Within r2SCAN+U+rVV10, CoSeO4·5H2O (space group P-1, #2) is found to have an elastic tensor component C11 of 69.6 GPa, an elastic tensor component C12 of 36.5 GPa, an elastic tensor component C13 of 26.0 GPa, an elastic tensor component C22 of 64.9 GPa, an elastic tensor component C23 of 23.7 GPa and an elastic tensor component C33 of 55.2 GPa.

Within r2SCAN+rVV10, Au2BiSb (space group Pmmn) is found to have an elastic tensor component C11 of 119 GPa, an elastic tensor component C12 of 72.2 GPa, an elastic tensor component C13 of 89.0 GPa, an elastic tensor component C22 of 166 GPa, an elastic tensor component C23 of 72.1 GPa and an elastic tensor component C33 of 117 GPa.

Zn2Cu2Eu3P4 (space group P-3m1, #164) was studied in DFT-r2SCAN, where its elastic tensor component C11 equals 166 GPa, its elastic tensor component C12 equals 39.1 GPa, its elastic tensor component C13 equals 41.9 GPa, its elastic tensor component C33 equals 116 GPa, its elastic tensor component C44 equals 45.8 GPa and its elastic tensor component C14 equals -4.7 GPa.

Pd3Bi (space group Pmmn) was studied in DFT-r2SCAN, where its elastic tensor component C11 equals 184 GPa, its elastic tensor component C12 equals 107 GPa, its elastic tensor component C13 equals 113 GPa, its elastic tensor component C22 equals 195 GPa, its elastic tensor component C23 equals 119 GPa and its elastic tensor component C33 equals 177 GPa.

PdK2F4 (space group C2/m, #12) was studied in DFT-r2SCAN, where its elastic tensor component C46 equals 2.5 GPa.

AgCN4H4 (space group P-1, #2) was studied in r2SCAN+rVV10, where its elastic tensor component C11 equals 61.5 GPa, its elastic tensor component C12 equals 28.2 GPa, its elastic tensor component C13 equals 25.2 GPa, its elastic tensor component C22 equals 39.4 GPa, its elastic tensor component C23 equals 23.5 GPa and its elastic tensor component C33 equals 42.0 GPa.

Within r2SCAN+rVV10, C13H10ClNO3S (space group P-1) is found to have an elastic tensor component C11 of 21.7 GPa, an elastic tensor component C12 of 9.2 GPa, an elastic tensor component C13 of 8.8 GPa, an elastic tensor component C22 of 22.5 GPa, an elastic tensor component C23 of 11.1 GPa and an elastic tensor component C33 of 21.4 GPa.

Sn3Au8Sr3 (space group Pnnm, #58) was studied in DFT-r2SCAN, where its elastic tensor component C44 equals 24.3 GPa, its elastic tensor component C55 equals 24.0 GPa and its elastic tensor component C66 equals 21.4 GPa.

Within r2SCAN+rVV10, AgTl2I3 (space group R-3, #148) is found to have an elastic tensor component C11 of 33.5 GPa, an elastic tensor component C12 of 15.1 GPa, an elastic tensor component C13 of 15.3 GPa, an elastic tensor component C33 of 45.5 GPa, an elastic tensor component C44 of 7.7 GPa and an elastic tensor component C14 of -1.2 GPa.

Ag2Sb2S5 (space group P-1) was studied in DFT-r2SCAN, where its elastic tensor component C45 equals 3.8 GPa, its elastic tensor component C46 equals -7.3 GPa and its elastic tensor component C56 equals -0.9 GPa.

ordered Ba0.125Sr0.625Ca0.25 (space group Pbam, #55) was studied in DFT-r2SCAN, where its elastic tensor component C11 equals 22.8 GPa, its elastic tensor component C12 equals 3.0 GPa, its elastic tensor component C13 equals 11.2 GPa, its elastic tensor component C22 equals 22.1 GPa, its elastic tensor component C23 equals 10.4 GPa and its elastic tensor component C33 equals 14.7 GPa.

Within DFT-r2SCAN, ordered Zr0.5Ti0.5Ni (space group P2_1/m, #11) is found to have an elastic tensor component C44 of 72.7 GPa, an elastic tensor component C55 of 18.6 GPa, an elastic tensor component C66 of 83.8 GPa, an elastic tensor component C15 of 14.0 GPa, an elastic tensor component C25 of 5.5 GPa and an elastic tensor component C35 of -19.4 GPa.